DFT results

According to PBEsol ΔSCF on r2SCAN+rVV10 geometries, a surface Hf atom (bonded to 6 O, and to Cl of the adsorbate; 0.8 Å below the adsorbate-free surface's top heavy atom; one of 4 alike) beside reacted NbCl5 (split into Cl4Nb (on Hf and O) and Cl (on Hf)) on clean m-HfO2(-111) (coverage 0.76 per nm²) (remark: its lab check passed, but had no case like this; other products may be lower; less sure for a transition metal in a compound) has a core-level Hf 4f7/2 binding-energy shift (relative to the substrate's own line) of 0.03 eV.